Simulation summary

With DFT (PBEsol), we obtain for Zr2Ti2PbSn [I4mm] an elastic constant C33 of 201.2 GPa, an elastic constant C44 of 56.87 GPa and a Poisson's ratio (Hill average) of 0.323.
With DFT (PBEsol), we obtain for Ba2ZrS2Se2 [I4/mmm, tetragonal] an elastic constant C33 of 104.2 GPa, an elastic constant C44 of 18.02 GPa, a Poisson's ratio (Hill average) of 0.287, a longitudinal speed of sound in a polycrystal of 4.400 km/s, a transverse speed of sound in a polycrystal of 2.403 km/s and an elastic Debye temperature of 262.1 K.
With rVV10, we obtain for Sn3Te5Se [R3, rhombohedral] an elastic constant C33 of 58.44 GPa, an elastic constant C44 of 6.10 GPa and a Poisson's ratio (Hill average) of 0.406.
Calculations on Hf4InC2Se [P-6m2] with DFT (PBEsol) yield an elastic constant C33 of 286.4 GPa, an elastic constant C44 of 111.9 GPa, a Poisson's ratio (Hill average) of 0.206, a longitudinal speed of sound in a polycrystal of 5.060 km/s, a transverse speed of sound in a polycrystal of 3.078 km/s and an elastic Debye temperature of 398.8 K.
Calculations on Na3H2F [P-3m1] with vdW-DF-cx yield an elastic constant C33 of 60.72 GPa, an elastic constant C44 of 23.00 GPa, a Poisson's ratio (Hill average) of 0.178, a longitudinal speed of sound in a polycrystal of 5.807 km/s, a transverse speed of sound in a polycrystal of 3.633 km/s and an elastic Debye temperature of 495.9 K.
With DFT (PBEsol), we obtain for SnPbGe2 (tin lead germanide) [P-4m2, tetragonal] an elastic constant C33 of 67.63 GPa, an elastic constant C44 of 30.44 GPa, a Poisson's ratio (Hill average) of 0.285, a longitudinal speed of sound in a polycrystal of 3.448 km/s, a transverse speed of sound in a polycrystal of 1.889 km/s and an elastic Debye temperature of 201.7 K.
Calculations on Ca2Pd3Si (calcium palladium silicide) [R-3m, rhombohedral] with DFT (PBEsol) yield an elastic constant C33 of 198.3 GPa, an elastic constant C44 of 25.85 GPa, a Drude plasma energy (mean over directions) of 4.047 eV, a Drude plasma energy (in the basal plane) of 3.273 eV, a Drude plasma energy (along c) of 5.264 eV and a resistivity times mean free path, ρλ (mean over directions) of 21.05 10⁻¹⁶ Ω m².
With HSE06 hybrid DFT, we obtain for intermetallic Nb4Mn [I4/m, tetragonal] an elastic constant C33 of 295.7 GPa, an elastic constant C44 of 48.71 GPa, a Poisson's ratio (Hill average) of 0.395, a longitudinal speed of sound in a polycrystal of 5.399 km/s, a transverse speed of sound in a polycrystal of 2.254 km/s and an elastic Debye temperature of 298.3 K.
With DFT (PBEsol), we obtain for LaHfNi2Ge2 [P-3m1] an elastic constant C33 of 163.4 GPa, an elastic constant C44 of 62.56 GPa, a Drude plasma energy (mean over directions) of 3.362 eV, a Drude plasma energy (in the basal plane) of 3.237 eV, a Drude plasma energy (along c) of 3.600 eV and a resistivity times mean free path, ρλ (mean over directions) of 17.53 10⁻¹⁶ Ω m².
With r2SCAN meta-GGA, we obtain for InGaSe2 (indium gallium selenide) [R3m, rhombohedral] an elastic constant C33 of 22.95 GPa, an elastic constant C44 of 18.04 GPa, a Poisson's ratio (Hill average) of 0.271, a longitudinal speed of sound in a polycrystal of 2.871 km/s, a transverse speed of sound in a polycrystal of 1.610 km/s and an elastic Debye temperature of 185.9 K.
Calculations on intermetallic Sc2ZrZn [P4/mmm, tetragonal] with DFT (PBEsol) yield an elastic constant C33 of 103.8 GPa, an elastic constant C44 of 59.89 GPa, a Poisson's ratio (Hill average) of 0.274, a longitudinal speed of sound in a polycrystal of 5.136 km/s, a transverse speed of sound in a polycrystal of 2.866 km/s and an elastic Debye temperature of 348.1 K.
Calculations on HfZrTa2Ge2 (hafnium zirconium tantalum germanide) [I4mm, tetragonal] with HSE06 hybrid DFT yield an elastic constant C33 of 334.1 GPa, an elastic constant C44 of 89.11 GPa and a Poisson's ratio (Hill average) of 0.291.